According to ωB97M-V/SMD//B3LYP-D4, the Sn-N bond-breaking reaction in wet etching of an oxidized tin nitride surface (modeled as the cluster Sn(OH)3-NHSn(OH)3) by aqueous HCl (reactants plus 3 explicit H2O, preformed etchant complex conc. 1 M, incoming group attaches to the metal first) (remark: this method missed its lab check; includes the metal's uptake of water; the metal may hold too few waters; forms with a further bridge, which can be much lower, were left out) has an electronic energy of the intermediate relative to the separated reactants (with the bond whole and a new group other than water on the metal) of -226.5 kJ/mol and an electronic energy of the product complex relative to the separated reactants of -238.7 kJ/mol.